First-principles data

Within MACE-MPA-0 (machine-learned potential), Zr2Co (I4/mmm) is found to have an isotropic shear modulus μ (Hill approximation) of 35.42 GPa, a modulus of elasticity (Hill average) of 96.99 GPa, a stiffness matrix element C11 of 181.0 GPa, a stiffness matrix element C12 of 90.24 GPa, a stiffness matrix element C13 of 99.20 GPa and a stiffness matrix element C33 of 173.1 GPa.

Nb2Ir3Ru3 (P-3m1) (2 + 2 superlattice) was studied in MACE-MPA-0 (machine-learned potential), where its isotropic shear modulus μ (Hill approximation) equals 135.9 GPa, its modulus of elasticity (Hill average) equals 356.7 GPa, its ν$_{VRH}$ equals 0.313, its polycrystalline longitudinal elastic wave velocity v$_l$ equals 5.821 km/s, its transverse sound velocity v$_t$ of the polycrystalline aggregate equals 3.040 km/s and its θ$_D$ from elastic constants equals 410.1 K.

Sc2InAlN4 (Pm) was studied in GAM, where its isotropic shear modulus μ (Hill approximation) equals 62.08 GPa, its modulus of elasticity (Hill average) equals 161.3 GPa, its median photon energy hν for optical transitions equals 5.656 eV, its ν$_{VRH}$ equals 0.299, its polycrystalline longitudinal elastic wave velocity v$_l$ equals 7.119 km/s and its transverse sound velocity v$_t$ of the polycrystalline aggregate equals 3.813 km/s.

Hf$_4$MnFeIr$_2$ (P4/mmm) (1 + 1 superlattice) was studied in SevenNet-0 (machine-learned potential), where its isotropic shear modulus μ (Hill approximation) equals 14.34 GPa, its modulus of elasticity (Hill average) equals 41.82 GPa, its ν$_{VRH}$ equals 0.459, its polycrystalline longitudinal elastic wave velocity v$_l$ equals 3.529 km/s, its transverse sound velocity v$_t$ of the polycrystalline aggregate equals 0.976 km/s and its θ$_D$ from elastic constants equals 129.8 K.

Ti$_3$NbCu$_2$ (P4/mmm) was studied in PET-OMat-S (machine-learned potential), where its isotropic shear modulus μ (Hill approximation) equals 22.91 GPa, its modulus of elasticity (Hill average) equals 64.67 GPa, its stiffness matrix element C11 equals 137.9 GPa, its stiffness matrix element C12 equals 133.3 GPa, its stiffness matrix element C13 equals 102.6 GPa and its stiffness matrix element C33 equals 147.2 GPa.

Within MACE-MPA-0 (machine-learned potential), Ca2Co2SnSi (P21/m) (2 + 2 superlattice) is found to have an isotropic shear modulus μ (Hill approximation) of 29.87 GPa, a modulus of elasticity (Hill average) of 75.88 GPa, a ν$_{VRH}$ of 0.270, a polycrystalline longitudinal elastic wave velocity v$_l$ of 4.489 km/s, a transverse sound velocity v$_t$ of the polycrystalline aggregate of 2.518 km/s and a θ$_D$ from elastic constants of 306.1 K.

Within PET-MAD-S 1.6 (machine-learned potential), HfTiV$_6$ (P2$_1$/m) (2 + 2 superlattice) is found to have an isotropic shear modulus μ (Hill approximation) of 24.39 GPa, a modulus of elasticity (Hill average) of 68.32 GPa, a ν$_{VRH}$ of 0.400, a polycrystalline longitudinal elastic wave velocity v$_l$ of 4.474 km/s, a transverse sound velocity v$_t$ of the polycrystalline aggregate of 1.823 km/s and a θ$_D$ from elastic constants of 248.9 K.

Within SevenNet-0 (machine-learned potential), U2SbAsSe2 (P-4m2) (1 + 1 superlattice) is found to have an isotropic shear modulus μ (Hill approximation) of 30.52 GPa, a modulus of elasticity (Hill average) of 80.90 GPa, a highest Gamma-point phonon wavenumber of the calculated cell of 154.6 cm⁻¹, a ν$_{VRH}$ of 0.325, a polycrystalline longitudinal elastic wave velocity v$_l$ of 3.460 km/s and a transverse sound velocity v$_t$ of the polycrystalline aggregate of 1.761 km/s.

MnPtNi6 (P4/mmm) (1 + 1 superlattice) was studied in DFT-PBEsol, where its isotropic shear modulus μ (Hill approximation) equals 99.11 GPa, its modulus of elasticity (Hill average) equals 257.4 GPa, its ν$_{VRH}$ equals 0.299, its polycrystalline longitudinal elastic wave velocity v$_l$ equals 5.572 km/s, its transverse sound velocity v$_t$ of the polycrystalline aggregate equals 2.984 km/s and its θ$_D$ from elastic constants equals 443.1 K.

Within PET-MAD-S 1.6 (machine-learned potential), Sr2AgHgBi2 (P3m1) (2 + 2 superlattice) is found to have an isotropic shear modulus μ (Hill approximation) of 16.36 GPa, a modulus of elasticity (Hill average) of 42.56 GPa, a ν$_{VRH}$ of 0.301, a polycrystalline longitudinal elastic wave velocity v$_l$ of 2.688 km/s, a transverse sound velocity v$_t$ of the polycrystalline aggregate of 1.435 km/s and a θ$_D$ from elastic constants of 151.3 K.

Within SevenNet-l3i5 (machine-learned potential), LaPtGe$_2$ (Cmcm) is found to have an isotropic shear modulus μ (Hill approximation) of 24.62 GPa, a modulus of elasticity (Hill average) of 67.67 GPa, a highest Gamma-point phonon wavenumber of the calculated cell of 227.3 cm⁻¹, a ν$_{VRH}$ of 0.374, a polycrystalline longitudinal elastic wave velocity v$_l$ of 3.647 km/s and a transverse sound velocity v$_t$ of the polycrystalline aggregate of 1.634 km/s.

Within DFT-r2SCAN, CdHgSe$_2$ (P-4m2) (1 + 1 superlattice) is found to have an isotropic shear modulus μ (Hill approximation) of 14.37 GPa, a modulus of elasticity (Hill average) of 39.40 GPa, a ν$_{VRH}$ of 0.371, a polycrystalline longitudinal elastic wave velocity v$_l$ of 3.243 km/s, a transverse sound velocity v$_t$ of the polycrystalline aggregate of 1.467 km/s and a θ$_D$ from elastic constants of 159.8 K.

Ba$_2$CaMgPb$_2$ (P2$_1$/c) (2 + 2 superlattice) was studied in PET-OMAD-S (machine-learned potential), where its isotropic shear modulus μ (Hill approximation) equals 16.67 GPa, its modulus of elasticity (Hill average) equals 40.82 GPa, its ν$_{VRH}$ equals 0.224, its polycrystalline longitudinal elastic wave velocity v$_l$ equals 2.808 km/s, its transverse sound velocity v$_t$ of the polycrystalline aggregate equals 1.674 km/s and its θ$_D$ from elastic constants equals 168.6 K.

Within PET-OMat-S (machine-learned potential), Cr$_2$Co$_2$SiGe (P-3m1) (2 + 2 superlattice) is found to have an isotropic shear modulus μ (Hill approximation) of 59.44 GPa, a modulus of elasticity (Hill average) of 159.7 GPa, a ν$_{VRH}$ of 0.344, a polycrystalline longitudinal elastic wave velocity v$_l$ of 5.751 km/s, a transverse sound velocity v$_t$ of the polycrystalline aggregate of 2.808 km/s and a θ$_D$ from elastic constants of 412.0 K.

Within PET-OMAD-S (machine-learned potential), HfTiC (R-3m) (2 + 2 superlattice) is found to have an isotropic shear modulus μ (Hill approximation) of 57.88 GPa, a modulus of elasticity (Hill average) of 150.7 GPa, a ν$_{VRH}$ of 0.302, a polycrystalline longitudinal elastic wave velocity v$_l$ of 4.755 km/s, a transverse sound velocity v$_t$ of the polycrystalline aggregate of 2.535 km/s and a θ$_D$ from elastic constants of 344.6 K.

Within PET-MAD-S 1.6 (machine-learned potential), Sr$_2$Ag$_2$PBi (P3m1) is found to have an isotropic shear modulus μ (Hill approximation) of 27.61 GPa, a modulus of elasticity (Hill average) of 68.76 GPa, a stiffness matrix element C11 of 103.7 GPa, a stiffness matrix element C12 of 46.30 GPa, a stiffness matrix element C13 of 18.83 GPa and a stiffness matrix element C33 of 57.80 GPa.

Fe$_2$Co$_2$Al$_3$Si (P4mm) (2 + 2 superlattice) was studied in MACE-MPA-0 (machine-learned potential), where its isotropic shear modulus μ (Hill approximation) equals 116.2 GPa, its modulus of elasticity (Hill average) equals 291.4 GPa, its highest Gamma-point phonon wavenumber of the calculated cell equals 370.2 cm⁻¹, its ν$_{VRH}$ equals 0.254, its polycrystalline longitudinal elastic wave velocity v$_l$ equals 7.495 km/s and its transverse sound velocity v$_t$ of the polycrystalline aggregate equals 4.302 km/s.

ZrNbCN (Pmma) was studied in SevenNet-0 (machine-learned potential), where its isotropic shear modulus μ (Hill approximation) equals 103.2 GPa, its modulus of elasticity (Hill average) equals 273.4 GPa, its ν$_{VRH}$ equals 0.325, its polycrystalline longitudinal elastic wave velocity v$_l$ equals 7.374 km/s, its transverse sound velocity v$_t$ of the polycrystalline aggregate equals 3.756 km/s and its θ$_D$ from elastic constants equals 548.4 K.

MgGa$_2$Se$_4$ (P-42m) was studied in PET-OMAD-S (machine-learned potential), where its isotropic shear modulus μ (Hill approximation) equals 19.67 GPa, its modulus of elasticity (Hill average) equals 50.65 GPa, its stiffness matrix element C11 equals 61.05 GPa, its stiffness matrix element C12 equals 42.86 GPa, its stiffness matrix element C13 equals 26.23 GPa and its stiffness matrix element C33 equals 51.65 GPa.

SrPt2GeSi (P4/nmm) was studied in PET-MAD-S 1.6 (machine-learned potential), where its isotropic shear modulus μ (Hill approximation) equals 34.50 GPa, its modulus of elasticity (Hill average) equals 93.36 GPa, its stiffness matrix element C11 equals 166.9 GPa, its stiffness matrix element C12 equals 53.57 GPa, its stiffness matrix element C13 equals 90.36 GPa and its stiffness matrix element C33 equals 153.8 GPa.

Within PET-MAD-S 1.6 (machine-learned potential), MgAgHf$_2$Zr$_2$Pd$_2$ (P4mm) (1 + 1 superlattice) is found to have an isotropic shear modulus μ (Hill approximation) of 42.25 GPa, a modulus of elasticity (Hill average) of 109.0 GPa, a stiffness matrix element C11 of 137.2 GPa, a stiffness matrix element C12 of 75.25 GPa, a stiffness matrix element C13 of 70.59 GPa and a stiffness matrix element C33 of 93.53 GPa.

ZrTaC$_2$ (R-3m) (2 + 2 superlattice) was studied in PET-OMAD-S (machine-learned potential), where its isotropic shear modulus μ (Hill approximation) equals 169.1 GPa, its modulus of elasticity (Hill average) equals 415.9 GPa, its ν$_{VRH}$ equals 0.230, its polycrystalline longitudinal elastic wave velocity v$_l$ equals 6.784 km/s, its transverse sound velocity v$_t$ of the polycrystalline aggregate equals 4.017 km/s and its θ$_D$ from elastic constants equals 582.9 K.

Mn$_4$Al$_2$InGa (P4/mmm) (1 + 1 superlattice) was studied in PET-OMat-S (machine-learned potential), where its isotropic shear modulus μ (Hill approximation) equals 68.55 GPa, its modulus of elasticity (Hill average) equals 169.6 GPa, its stiffness matrix element C11 equals 183.6 GPa, its stiffness matrix element C12 equals 86.49 GPa, its stiffness matrix element C13 equals 73.22 GPa and its stiffness matrix element C33 equals 143.3 GPa.

V$_2$Cr$_2$GaSnC$_2$ (P3m1) (1 + 1 superlattice) was studied in PET-OMat-S (machine-learned potential), where its isotropic shear modulus μ (Hill approximation) equals 81.40 GPa, its modulus of elasticity (Hill average) equals 204.8 GPa, its highest Gamma-point phonon wavenumber of the calculated cell equals 667.9 cm⁻¹, its ν$_{VRH}$ equals 0.258, its polycrystalline longitudinal elastic wave velocity v$_l$ equals 5.984 km/s and its transverse sound velocity v$_t$ of the polycrystalline aggregate equals 3.417 km/s.

Within MACE-MPA-0 (machine-learned potential), Co$_6$AlGa (P4/mmm) (1 + 1 superlattice) is found to have an isotropic shear modulus μ (Hill approximation) of 65.27 GPa, a modulus of elasticity (Hill average) of 173.9 GPa, a ν$_{VRH}$ of 0.332, a polycrystalline longitudinal elastic wave velocity v$_l$ of 5.662 km/s, a transverse sound velocity v$_t$ of the polycrystalline aggregate of 2.837 km/s and a θ$_D$ from elastic constants of 419.4 K.

Within SevenNet-0 (machine-learned potential), HfTiCu$_3$ (P2$_1$/m) (2 + 2 superlattice) is found to have an isotropic shear modulus μ (Hill approximation) of 26.12 GPa, a modulus of elasticity (Hill average) of 73.59 GPa, a ν$_{VRH}$ of 0.409, a polycrystalline longitudinal elastic wave velocity v$_l$ of 4.272 km/s, a transverse sound velocity v$_t$ of the polycrystalline aggregate of 1.678 km/s and a θ$_D$ from elastic constants of 229.9 K.

Within MACE-MPA-0+D3(BJ) (machine-learned potential), Y$_2$H$_2$ClI$_3$ (P3m1) is found to have an isotropic shear modulus μ (Hill approximation) of 18.55 GPa, a modulus of elasticity (Hill average) of 45.47 GPa, a stiffness matrix element C11 of 95.28 GPa, a stiffness matrix element C12 of 26.87 GPa, a stiffness matrix element C13 of 4.20 GPa and a stiffness matrix element C33 of 31.55 GPa.

Within PET-OMat-S (machine-learned potential), Ni2MnFe (Pmma) (2 + 2 superlattice) (remark: not the ground state; doubtful: it relaxed to a cell whose proportions differ from the given one's by over 8%) is found to have an isotropic shear modulus μ (Hill approximation) of 60.57 GPa, a modulus of elasticity (Hill average) of 156.3 GPa, a ν$_{VRH}$ of 0.290, a polycrystalline longitudinal elastic wave velocity v$_l$ of 5.026 km/s, a transverse sound velocity v$_t$ of the polycrystalline aggregate of 2.733 km/s and a θ$_D$ from elastic constants of 400.1 K.

Hf$_2$Zr$_2$MnFe$_3$ (P4/mmm) (4 + 4 superlattice) was studied in MACE-MPA-0 (machine-learned potential), where its isotropic shear modulus μ (Hill approximation) equals 71.15 GPa, its modulus of elasticity (Hill average) equals 182.4 GPa, its stiffness matrix element C11 equals 266.9 GPa, its stiffness matrix element C12 equals 77.64 GPa, its stiffness matrix element C13 equals 75.52 GPa and its stiffness matrix element C33 equals 262.4 GPa.

YScN$_2$ (P4/nmm) (2 + 2 superlattice) was studied in DFT-PBEsol, where its isotropic shear modulus μ (Hill approximation) equals 138.5 GPa, its modulus of elasticity (Hill average) equals 331.9 GPa, its ν$_{VRH}$ equals 0.198, its polycrystalline longitudinal elastic wave velocity v$_l$ equals 8.385 km/s, its transverse sound velocity v$_t$ of the polycrystalline aggregate equals 5.146 km/s and its θ$_D$ from elastic constants equals 722.0 K.

SrCaGe$_2$N$_2$ (P2$_1$/m) (2 + 2 superlattice) was studied in MACE-MPA-0 (machine-learned potential), where its isotropic shear modulus μ (Hill approximation) equals 32.24 GPa, its modulus of elasticity (Hill average) equals 82.70 GPa, its ν$_{VRH}$ equals 0.282, its polycrystalline longitudinal elastic wave velocity v$_l$ equals 4.732 km/s, its transverse sound velocity v$_t$ of the polycrystalline aggregate equals 2.605 km/s and its θ$_D$ from elastic constants equals 332.8 K.

Within PET-MAD-S 1.6 (machine-learned potential), Ba$_2$HgSn (P4/mmm) is found to have an isotropic shear modulus μ (Hill approximation) of 26.48 GPa, a modulus of elasticity (Hill average) of 62.93 GPa, a stiffness matrix element C11 of 71.98 GPa, a stiffness matrix element C12 of 16.60 GPa, a stiffness matrix element C13 of 14.66 GPa and a stiffness matrix element C33 of 67.27 GPa.